Simulation summary

formula; symmetry; system; functional; remark; result
monoclinic InGaZnO4; P2/m, #10; Ga-site Rh, Ga/Zn order: rows, defect charge: -1, electron spin S: 1/2, approx. point group: Cs; DD-PBE0 on HSE06 geometries; -; "net spin on all the Ga atoms 0.00 electrons; net spin on all the In atoms 0.00 electrons; net spin on all the O atoms 0.16 electrons; net spin on all the Rh atoms 0.81 electrons; net spin on all the Zn atoms 0.03 electrons"
zinc-blende GaP; F-43m, #216; Te-O pair (Te(P)–O(P)), +1 charge state, S = 1/2, symmetry close to C1; DD-PBE0 on HSE06 geometries; this charge is never the stable one; "net spin on all the Ga atoms 0.59 electrons; net spin on all the O atoms 0.10 electrons; net spin on all the P atoms 0.31 electrons; net spin on all the Te atoms 0.01 electrons"